Computed values

## Ca1 F5 V1 (P2_1/c)
r2SCAN+U results
net magnetization: 0.00 μ_B/atom